{"formula": "OH-terminated amorphous HfO2 (6.7 OH nm⁻²)", "case": "surface Hf atom (bonded to 6 O, and to S of the adsorbate; 3.3 Å below the adsorbate-free surface's top heavy atom) beside intact adsorbed H2S, adsorption density 0.84 nm⁻²", "xc": "PBEsol ΔSCF on r2SCAN+rVV10 geometries", "remark": "its lab check passed, but had no case like this; one small patch, and a learned potential made the glass; its calibration, in a metal, may not carry over; less sure for a transition metal in a compound", "E_B(Hf 4f7/2) (adsorbate-free surface E_vac = 0, calibrated to one experimental line) [eV]": 20.41}